Simulation summary

compound & symmetry & case & functional & remark & result & experiment \\
\hline
beta-TiCu$_{3}$ & - & -1.5% axial strain in the [100] direction & HSE06 & without LO-TO splitting & highest zone-center phonon 266 cm⁻¹ & - \\
ScZrRh2 & Fm-3m & - & PBEsol & - & volume 16.7 Å³ per atom & - \\
Pt3Al & Pm-3m & +0.8% biaxial strain in the (110) plane & HSE06 & - & theoretical band gap 0.00 eV & - \\
BaZnCu$_{2}$ & C2/m & - & r2SCAN & - & lattice constant a 7.473 Å; lattice constant b 4.313 Å; lattice constant c 6.063 Å; density 6.146 g/cm³; mean distance to the nearest neighbour 2.653 Å; mean distance from Zn to its 6 nearest neighbours 2.510 Å & - \\
Sc$_{2}$SbBi & P6$_{3}$/mmc & under biaxial strain of +1% in the (0001) plane & r2SCAN & without LO-TO splitting & highest zone-center phonon 251 cm⁻¹ & - \\
AgAlSe$_{2}$ & P3m1 & +0.75% axial strain in the [1-100] direction & PBEsol & - & energy relative to the unstrained cell 0.273 meV/atom; uniaxial stress, positive in tension 0.581 GPa & - \\
MgNb$_{2}$O$_{2}$F$_{8}$ & C2/m & - & r²SCAN+D3(BJ) & doubtful: two programs disagree under rVV10 & lattice constant c 7.744 Å & - \\
Zr$_{2}$SnS$_{5}$Te & P1 & - & optB86b-vdW & - & theoretical smallest direct gap 0.677 eV & - \\
MgRh$_{2}$O$_{6}$ & P-31m & - & PBEsol & - & volume 10.6 Å³ per atom & - \\
KMgPCl$_{6}$ & P312 & - & r2SCAN & without LO-TO splitting & highest zone-center phonon 366 cm⁻¹ & - \\
PbGe$_{4}$SeTe$_{4}$ & I4/mmm & - & r2SCAN & without LO-TO splitting & highest zone-center phonon 143 cm⁻¹ & - \\
KCaBN$_{2}$ & I-4m2 & - & PET-OMAD-S (machine-learned potential) & doubtful: the cell is unstable against strain in DFT & elastic constant C11 45.60 GPa; elastic constant C12 72.28 GPa; elastic constant C13 34.67 GPa; elastic constant C33 53.32 GPa; elastic constant C44 -1.18 GPa & - \\
Ti4CuAl5 & P-6m2 & - & HSE06 & - & volume 15.9 Å³ per atom & - \\
MgYPd$_{2}$ & P4/mmm & - & PET-OMat-S (machine-learned potential) & - & lowest optical phonon at the zone centre (negative if imaginary) 92.15 cm⁻¹ & - \\
Cu2Al2S3Te & C2 & - & PBEsol & without LO-TO splitting & highest zone-center phonon 421 cm⁻¹ & - \\
CsRbSn$_{2}$O$_{3}$ & R-3m & under biaxial strain of -1.6% in the (10-10) plane & LDA & - & energy relative to the unstrained cell 2.533 meV/atom; mean in-plane stress, positive in tension -1.114 GPa & - \\
Sc$_{2}$PdAg & P4/mmm & - & r2SCAN & - & formation energy -0.60 eV per atom & - \\
YInI$_{4}$ & C2/m & - & r²SCAN+rVV10 & - & mean distance from the In site to its 6 nearest neighbours 3.407 Å & - \\
HfRuCoGa & F-43m & - & PET-OMat-S (machine-learned potential) & - & volume 14.6 Å³ per atom & - \\
Heusler Co$_{2}$MnSb & Fm-3m & at p = 1.5 GPa & HSE06 & - & lowest optical phonon at the zone centre (negative if imaginary) 197.9 cm⁻¹ & - \\
MgTiZn$_{6}$ & P4/mmm & - & r2SCAN & - & density of states within about 0.2 eV of the Fermi level 0.568 states/eV per atom & - \\
LaPtPdIn & R3m & - & PBEsol & - & lowest optical phonon at the zone centre (negative if imaginary) 72.54 cm⁻¹ & - \\
ZrTaMo$_{2}$Ge$_{2}$ & P4mm & - & PET-OMat-S (machine-learned potential) & - & volume 17.1 Å³ per atom & - \\
Ba3Sn2S7 & I4/mmm & - & PET-OMat-S (machine-learned potential) & - & bulk modulus 47 GPa & - \\
Hf3Ge3N8 & R-3m & -3% biaxial strain in the (11-20) plane & PBE0 & - & theoretical band gap 3.13 eV & - \\
Ba2HFBr2 & P-4m2 & - & PBEsol & - & elastic constant C13 30.52 GPa; elastic constant C33 49.56 GPa; elastic constant C44 19.14 GPa; Poisson's ratio (Hill average) 0.295; longitudinal speed of sound in a polycrystal 3.516 km/s; transverse speed of sound in a polycrystal 1.897 km/s & - \\
Tl$_{2}$At$_{3}$ & I4$_{1}$/amd & - & PBEsol & without LO-TO splitting & highest zone-center phonon 106 cm⁻¹ & - \\
Ag$_{3}$SeF & R3 & - & r²SCAN+D3(BJ) & doubtful & mean electronic relative permittivity 7.585; long-wavelength refractive index (mean over directions) 2.754 & - \\
IrSn2 & I4/mcm & - & HSE06 & - & theoretical band gap 0.00 eV & IrSn2 (Fm-3m): band gap 0 eV (a metal, no gap) \\
ZrSnO$_{4}$ & Cmmm & - & r2SCAN & - & lowest optical phonon at the zone centre (negative if imaginary) 124.1 cm⁻¹; mean lattice thermal conductivity at 300 K 29.72 W/(m K); mean lattice thermal conductivity at 300 K with a single isotope of each element 30.56 W/(m K) & - \\
Xe & Pm-3n & - & HSE06+BSE & - & binding energy of the lowest direct exciton 1.555 eV; energy of the lowest bright exciton 5.617 eV; refractive index at 589 nm with excitons 1.555 & Xe (solid, Fm-3m): exciton binding energy 1 eV (Frenkel exciton, gap minus lowest exciton energy), refractive index 1.485 (at 589 nm, 80 K) \\
Sn2CGe & P63mc & -1.2% biaxial strain in the (10-10) plane & PBEsol & - & volume 21.4 Å³ per atom & - \\